Calculated properties

BaTlO6I [P312], neutral Cu in an interstitial position, 27-site supercell by DD-RSH-CAM => net spin magnetic moment per cell 1 Bohr magnetons, largest on-site spin moment 0.884 Bohr magnetons
HfZrNbVN4 [P1] by MACE-MPA-0 (machine-learned potential) => volume 11.1 Å³ per atom
Zr4Ni7Ge6 (zirconium nickel germanide) [Im-3m], neutral antisite Zr on the Ni sublattice (4-fold site), 34-atom supercell, referenced to the pure elements by DFT (r2SCAN) => defect formation enthalpy ΔHf 2.13 eV
BaSrTi2O6 (barium strontium titanium oxide) [P4mm] by hybrid DFT (HSE06) => theoretical energy band gap 3.25 eV [measured: Ba0.5Sr0.5TiO3 (alloy, Pm-3m): optical gap = 3.05 eV (film, spin-coated at 5500 rpm on Si(100), annealed 850 C, reflectance Tauc plot)]